Task: estimate the DFT (r2SCAN) result for LiO$_6$PoSb in P312.
Answer: static ε$_r$ 15.0

Task: estimate the r2SCAN+rVV10 result for AuCsH$_3$ in I4/mmm.
Answer: cell volume per atom 17.8 Å³ per atom

Q: What does DFT (r2SCAN) give for AgHg3Te3I in Cm?
A: The E$_{form}$ is -0.20 eV/atom.

Task: estimate the DFT (r2SCAN) result for CsO$_2$Y in R$\bar{3}$m.
Answer: ρ$_{calc}$ 5.69 g/cm3, E$_{compound}$ − E$_{competing}$ phases -36 meV atom⁻¹ and atomization energy per atom 5.51 eV/atom

Q: What does r2SCAN with spin-orbit coupling give for H$_3$INZn in C2/m?
A: The r2SCAN spin splitting at the valence band maximum is 0.000 meV, the r2SCAN Rashba coefficient α$_R$ at the valence band maximum is 0.00 eV Å, the r²SCAN spin-splitting energy ΔE at the CBM is 0.000 meV, the r²SCAN conduction-band-edge Rashba constant is 0.00 eV Å and the valence-band-edge valley splitting calculated with r²SCAN is 0.000 meV.

Q: What does DFT (PBEsol) give for CaHgTl in P$\bar{6}$m2?
A: The ρ$_{calc}$ is 9.55 g/cm3 and the density of states at the Fermi energy is 0.40 per eV per atom.

Q: What does r2SCAN+rVV10 give for B$_2$Ir$_3$U in P6/mmm?
A: The current spin polarization P (majority minus minority) is -13 %, the v$_F$ (rms) is 4.17 10⁵ m/s, the minimum plasma frequency over all directions is 2.84 eV, the ρ$_{0λ}$ is 15.0 10⁻¹⁶ Ω m², the minimum ρλ over the transport axes is 8.2 10⁻¹⁶ Ω m² and the ρ$_{0λ}$ along the worst transport axis is 25.5 10⁻¹⁶ Ω m².

Task: estimate the r2SCAN+rVV10 result for GaHgInSe$_2$ in P3m1.
Answer: calculated Kane parameter E$_p$ for the transition across the lowest direct bandgap 3.21 eV